DFT results

At the B2GP-PLYP-D3(BJ)//ωB97X-D3(BJ) level, the gas-phase dissociative electron attachment e⁻ + EtCHO → C2H5⁻ + HCO (parent molecule: propanal) (remark: not checked against measurements) shows a thermochemical threshold energy at 0 K of 3.77 eV. At the HSE06 hybrid DFT level, a regular Si-Si bond with added 2 H near the interface of nitrided SiO2 on Si(001) (1.2 Å into the Si from interface 1) (remark: one site in one model; not checked against measurements) shows a binding energy (positive if bound) relative to 2 free H atoms (charge 0 before and after) of 4.72 eV, a binding energy (positive if bound) relative to 2 free H atoms (Fermi level at the VBM of Si) of 4.72 eV, a binding energy (positive if bound) relative to 2 free H atoms (Fermi level at mid-gap of Si) of 4.72 eV and a binding energy (positive if bound) relative to 2 free H atoms (Fermi level at the CBM of Si) of 4.72 eV.